Calculated properties

Calculations on Rb2InBiIBr5 (P1) with GGA-PBEsol yield a B0 of 14 GPa. Calculations on Ni3Ag3Sn2 (P-6m2) with GGA-PBEsol yield an elastic tensor component C33 of 217.9 GPa, an elastic tensor component C44 of 43.14 GPa, a ν (Hill average) of 0.364, a longitudinal acoustic velocity (polycrystalline average) of 4.319 km s⁻¹, a speed of sound (shear waves, polycrystal) of 1.999 km s⁻¹ and a θD from elastic constants of 270.1 K. Calculations on SnBeSe2 (P63mc) with BEEF-vdW yield an atomic volume of 24.8 Å^3/atom. Calculations on LiAgZn2 (Fm-3m) with WC yield a density of states within about 0.2 eV of the Fermi energy of 0.257 states/eV per atom and a mean Fermi velocity ⟨vF⟩ of 12.48 10⁵ m/s. With HISS, we obtain for MgPd5 (Cmmm) a theoretical band gap Eg of 0.00 eV. Calculations on Ti3IrCuIn3 (P-6) with GGA-PBEsol yield a theoretical band gap Eg of 0.00 eV. With r2SCAN+D3(BJ), we obtain for HfZrTiS2Se4 (Cm) an atomic volume of 23.3 Å^3/atom. With GGA-PBEsol, we obtain for CaZn2P2 (P-3m1) (under biaxial strain of +1.5% in the (0001) plane) a strain perpendicular to the (0001) plane of -0.847 %. With r²SCAN, we obtain for CuZn3 (I4/mmm) a density of 8.237 g/cc, a mean NN distance of 2.628 Å, a unit cell dimension a of 3.717 Å, a unit-cell parameter c of 7.580 Å and a ⟨d⟩ from the Cu site to its 12 NNs of 2.645 Å. With LDA, we obtain for KNbO3 (Amm2) (+3.38% shear strain between [001] and [100]) an average high-frequency dielectric constant of 5.313 and an orientationally averaged refractive index in the long-wavelength limit of 2.305. Measurements on unstrained KNbO3 (Amm2) find an electronic permittivity of 4.69 and a refractive index of 2.3. With PET-OMat-S (machine-learned potential), we obtain for SrAl2Sb2 (R-3m) an atomic volume of 30.6 Å^3/atom. Calculations on SrSiTeO6 (P-6c2) with r²SCAN yield a mh* (harmonic average over directions) of 2.436 m0. Calculations on SrHgSi (P63/mmc) (+2.4% [0001] uniaxial strain, lateral dimensions fixed) with LDA (remark: without LO-TO splitting) yield an ω_max(Γ) of 296 1/cm. Calculations on Ir4P4Te3S (R3) (-1.5% biaxial strain in the (0001) plane) with r²SCAN yield an E(ε) − E(0) of 7.892 meV/atom and an average in-plane stress (tensile positive) of -4.837 GPa. With MACE-MPA-0 (machine-learned potential), we obtain for Zr4C3O (Pm-3m) an atomic volume of 12.9 Å^3/atom. Calculations on Sn6SiO8 (F-43m) with MACE-MPA-0 (machine-learned potential) yield a ΔEf of -1.74 eV/atom. Calculations on Rb2InH5 (I4mm) with GGA-PBEsol yield a ΔEf of -0.07 eV/atom. Calculations on SrCaMg4Ga2Sn2 (Amm2) with GGA-PBEsol (remark: without LO-TO splitting) yield an ω_max(Γ) of 270 1/cm. Calculations on RbHI2 (C2/c) with LDA yield an average electron effective mass of 0.33 m0. Calculations on TaW2Ge6 (C222) with HSE yield a theoretical band gap Eg of 0.00 eV. Calculations on BaCu2Al (R-3m) (+0.75% uniaxial strain along [0001]) with r²SCAN yield an atomic volume of 23.1 Å^3/atom. With HSE, we obtain for NbAuLi (Cmme) (P = 12 GPa) an atomic volume of 14.5 Å^3/atom. Calculations on Ta3Rh5 (Cmmm) with r²SCAN (remark: without LO-TO splitting) yield an ω_max(Γ) of 214 1/cm. Calculations on LaLuCo2Si2 (Imma) (-2.4% uniaxial strain parallel to [100]) with PET-OMat-S (machine-learned potential) (remark: without LO-TO splitting) yield an ω_max(Γ) of 410 1/cm.